* cubic NdPt₂(111)/hexagonal AlN(112̄0): r2SCAN+rVV10 (remark: this method failed a lab check: work of separation) W_sep 2.12 J/m2
* cubic Ca₃SnO(100)/cubic BaSnO₃(100): r2SCAN+rVV10 W_sep 2.65 J/m2, minimum distance across the interface d_min 2.05 Å, interfacial dipole energy -1.20 eV
* P63/mmc V2AlC(0001) on P63/mmc AgCoO2(0001): r2SCAN+rVV10 (remark: this method failed a lab check: work of separation) W_sep 2.88 J/m2
* Pmn21 WTe2(001) on P63/mmc Mg(10-10): r2SCAN+rVV10 W_sep 0.567 J/m2, minimum distance across the interface d_min 2.84 Å, contact potential difference Φ(film) − Φ(substrate) 0.994 eV
* cubic NaCl(100)/tetragonal InGaP₂(001) [zincblende (100)]: r2SCAN+rVV10 W_sep 0.518 J/m2, minimum distance across the interface d_min 2.96 Å, interfacial dipole energy -1.21 eV
* cubic Pd(110)/tetragonal Th₂N₂Te(103): r2SCAN+rVV10 (remark: this method failed a lab check: work of separation) W_sep 2.28 J/m2
* Pnma Co2Si(101) on F-43m CdS(110): r2SCAN+rVV10 (remark: this method failed a lab check: work of separation) W_sep 1.87 J/m2
* cubic Mo(100)/cubic NbC(100): r2SCAN+rVV10 W_sep 5.63 J/m2, minimum distance across the interface d_min 2.07 Å, contact potential difference Φ(film) − Φ(substrate) 0.152 eV
* cubic CoSi₂(111)/tetragonal AgGaTe₂(101): r2SCAN+rVV10 (remark: this method failed a lab check: work of separation) W_sep 1.14 J/m2
* rhombohedral SrZrN₂(101̄4)/cubic GaAs(110): r2SCAN+rVV10 W_sep 0.758 J/m2, minimum distance across the interface d_min 1.93 Å, interfacial dipole energy -1.92 eV
* cubic MgCu₂(100)/cubic TiN(100): r2SCAN+rVV10 W_sep 1.87 J/m2, minimum distance across the interface d_min 1.89 Å, contact potential difference Φ(film) − Φ(substrate) 1.47 eV
* orthorhombic FeP₂(010)/cubic Si(110), coincidence cell 3: r2SCAN+rVV10 W_sep 2.17 J/m2, minimum distance across the interface d_min 2.24 Å, interfacial dipole energy 0.356 eV
* tetragonal BaWO₄(101)/trigonal SrMg₂As₂(101̄1): r2SCAN+rVV10 W_sep 0.619 J/m2, minimum distance across the interface d_min 1.98 Å, interfacial dipole energy -1.70 eV
* cubic ZnS(110)/cubic GaN(110): r2SCAN+rVV10 W_sep 0.930 J/m2, minimum distance across the interface d_min 2.03 Å, interfacial dipole energy 0.453 eV
* Cmcm NiB(010) on F-43m ScPdSb(100): r2SCAN+rVV10 (remark: this method failed a lab check: work of separation) W_sep 2.04 J/m2
* tetragonal Ga₂AsP(100) [zincblende (110)]/cubic AlAs(110): r2SCAN+rVV10 W_sep 2.00 J/m2, minimum distance across the interface d_min 2.38 Å, interfacial dipole energy 0.124 eV
* Pnma SrCaSi(100) on Pnma ScAlO3(110): r2SCAN+rVV10 W_sep 1.76 J/m2, minimum distance across the interface d_min 2.18 Å, interfacial dipole energy -1.33 eV
* F-43m HoAuSn(110) on P42/mnm SnO2(110), fit 2: r2SCAN+rVV10 W_sep 2.37 J/m2, minimum distance across the interface d_min 2.20 Å, interfacial dipole energy -1.47 eV
* P63/mmc Co(0001) on I4/mmm TaNi2(001): r2SCAN+rVV10 W_sep 4.29 J/m2, minimum distance across the interface d_min 2.28 Å, contact potential difference Φ(film) − Φ(substrate) -0.244 eV
* tetragonal LaOF(100)/hexagonal WSe₂(0001), coincidence cell 2: r2SCAN+rVV10 W_sep 0.363 J/m2, minimum distance across the interface d_min 3.25 Å, interfacial dipole energy -0.302 eV
* tetragonal Ta₂B(101)/hexagonal Lu(0001): r2SCAN+rVV10 W_sep 3.62 J/m2, minimum distance across the interface d_min 2.53 Å, contact potential difference Φ(film) − Φ(substrate) 0.0352 eV
* Pnma Ir3Si4(100) on P42/nmc ZrO2(001): r2SCAN+rVV10 (remark: this method failed a lab check: work of separation) W_sep 1.74 J/m2
* cubic Na(100)/hexagonal Cr₂AlC(101̄0): r2SCAN+rVV10 W_sep 1.04 J/m2, minimum distance across the interface d_min 2.47 Å, contact potential difference Φ(film) − Φ(substrate) -1.78 eV
* hexagonal Si₃N₄(0001)/rhombohedral NaLuS₂(0001): r2SCAN+rVV10 W_sep 1.11 J/m2, minimum distance across the interface d_min 2.25 Å, interfacial dipole energy 4.19 eV
* Pna21 MgSiN2(100) on I-42d CuAlS2(101): r2SCAN+rVV10 W_sep 1.38 J/m2, minimum distance across the interface d_min 1.85 Å, interfacial dipole energy -1.29 eV
* cubic Nb(110)/orthorhombic BaZnF₄(010): r2SCAN+rVV10 (remark: this method failed a lab check: work of separation) W_sep 0.640 J/m2
* I41/amd GdVO4(100) on Fm-3m RbCl(110): r2SCAN+rVV10 W_sep 0.657 J/m2, minimum distance across the interface d_min 2.54 Å, interfacial dipole energy 1.67 eV
* hexagonal Nb₃Te₄(101̄0)/cubic Cu(100): r2SCAN+rVV10 W_sep 1.61 J/m2, minimum distance across the interface d_min 2.60 Å, contact potential difference Φ(film) − Φ(substrate) -1.02 eV
* I-42d MgSiAs2(001) on Fm-3m SrO(100): r2SCAN+rVV10 W_sep 0.411 J/m2, minimum distance across the interface d_min 1.98 Å, interfacial dipole energy 1.77 eV
* cubic MgAl₂O₄(110)/tetragonal AlInP₂(112) [zincblende (110)]: r2SCAN+rVV10 W_sep 1.44 J/m2, minimum distance across the interface d_min 1.80 Å, interfacial dipole energy -1.14 eV
* orthorhombic ZrGeTe₄(010)/cubic CeO₂(110): r2SCAN+rVV10 W_sep 0.344 J/m2, minimum distance across the interface d_min 3.14 Å, interfacial dipole energy 0.370 eV
* rhombohedral Sb(0001)/cubic NbN(100): r2SCAN+rVV10 W_sep 0.775 J/m2, minimum distance across the interface d_min 2.89 Å, contact potential difference Φ(film) − Φ(substrate) 1.17 eV